Calculated properties

[r²SCAN] Gd4Si3S12 [R3c]: phonon cut-off frequency ν_max = 571 cm-1, highest longitudinal-optic mode frequency at the Brillouin zone centre = 570 cm-1, mean vibrational frequency = 239 cm-1, equivalent Debye temperature for the first phonon frequency moment = 459 K, widest gap in the phonon density of states = 92 cm-1, ZPE = 44.5 meV per atom
[r2SCAN+rVV10] ordered Mg0.75Zn0.25Te [P-43m]: phonon cut-off frequency ν_max = 296 cm-1, highest longitudinal-optic mode frequency at the Brillouin zone centre = 296 cm-1, mean vibrational frequency = 152 cm-1, equivalent Debye temperature for the first phonon frequency moment = 292 K, widest gap in the phonon density of states = 65 cm-1, ZPE = 28.3 meV per atom
[r²SCAN] SrLa2Ta2N6 [I4/mmm]: phonon cut-off frequency ν_max = 907 cm-1, highest longitudinal-optic mode frequency at the Brillouin zone centre = 844 cm-1, mean vibrational frequency = 309 cm-1, equivalent Debye temperature for the first phonon frequency moment = 593 K, widest gap in the phonon density of states = 51 cm-1, ZPE = 57.5 meV per atom
[r²SCAN] CuPt-ordered Ga2AsP [R3m]: phonon cut-off frequency ν_max = 378 cm-1, highest longitudinal-optic mode frequency at the Brillouin zone centre = 378 cm-1, mean vibrational frequency = 215 cm-1, equivalent Debye temperature for the first phonon frequency moment = 413 K, widest gap in the phonon density of states = 39 cm-1, ZPE = 40.0 meV per atom
[r²SCAN] Al5P3S3 [Pmm2]: phonon cut-off frequency ν_max = 555 cm-1, highest longitudinal-optic mode frequency at the Brillouin zone centre = 555 cm-1, mean vibrational frequency = 297 cm-1, equivalent Debye temperature for the first phonon frequency moment = 571 K, widest gap in the phonon density of states = 0 cm-1, ZPE = 55.3 meV per atom
[r2SCAN+rVV10] Rb2CaEuSb2 [P-4m2]: phonon cut-off frequency ν_max = 186 cm-1, highest longitudinal-optic mode frequency at the Brillouin zone centre = 186 cm-1, mean vibrational frequency = 88 cm-1, equivalent Debye temperature for the first phonon frequency moment = 169 K, widest gap in the phonon density of states = 10 cm-1, ZPE = 16.4 meV per atom
[r²SCAN] Na2BeGeO4 [P21/c]: phonon cut-off frequency ν_max = 987 cm-1, highest longitudinal-optic mode frequency at the Brillouin zone centre = 987 cm-1, mean vibrational frequency = 406 cm-1, equivalent Debye temperature for the first phonon frequency moment = 779 K, widest gap in the phonon density of states = 90 cm-1, ZPE = 75.5 meV per atom
[r2SCAN+rVV10] TeS [P212121]: phonon cut-off frequency ν_max = 346 cm-1, highest longitudinal-optic mode frequency at the Brillouin zone centre = 345 cm-1, mean vibrational frequency = 154 cm-1, equivalent Debye temperature for the first phonon frequency moment = 295 K, widest gap in the phonon density of states = 51 cm-1, ZPE = 28.6 meV per atom
[r²SCAN] CaSnF6 [R-3]: phonon cut-off frequency ν_max = 637 cm-1, highest longitudinal-optic mode frequency at the Brillouin zone centre = 637 cm-1, mean vibrational frequency = 270 cm-1, equivalent Debye temperature for the first phonon frequency moment = 518 K, widest gap in the phonon density of states = 140 cm-1, ZPE = 50.2 meV per atom
[r²SCAN] Zr2Ti2C3 [C2/m]: phonon cut-off frequency ν_max = 652 cm-1, mean vibrational frequency = 375 cm-1, equivalent Debye temperature for the first phonon frequency moment = 719 K, widest gap in the phonon density of states = 103 cm-1, ZPE = 69.7 meV per atom, specific heat capacity at constant volume cV (T = 298 K) = 0.418 J/g·K
[r2SCAN+U] Ag2MnTeO6 [R3]: phonon cut-off frequency ν_max = 670 cm-1, highest longitudinal-optic mode frequency at the Brillouin zone centre = 663 cm-1, mean vibrational frequency = 342 cm-1, equivalent Debye temperature for the first phonon frequency moment = 656 K, widest gap in the phonon density of states = 81 cm-1, ZPE = 63.6 meV per atom
[r2SCAN+rVV10] InAsSe3 [C2/m]: phonon cut-off frequency ν_max = 285 cm-1, highest longitudinal-optic mode frequency at the Brillouin zone centre = 285 cm-1